First-principles data

Calculations on a sheet of PbSe (two layers, parallel, Pb over Se) with LDA (remark: doubtful) yield an E_vac − E_CBM of 5.67 eV.

With HSE06@PBE, we obtain for an isolated sheet of PtSe2 (two monolayers stacked with a 180° twist, selenium above deeper-lying selenium) (remark: doubtful) an E_vac − E_CBM of 4.34 eV.

With HSE06@PBE, we obtain for an isolated sheet of WSeTe (bilayer, 0° twist, Se atop Te) (remark: doubtful) an E_vac − E_CBM of 2.87 eV.

Calculations on an isolated sheet of WO2 (untwisted bilayer, O facing a hollow of the other layer) with PBE0@PBE yield an E_vac − E_CBM of 4.24 eV.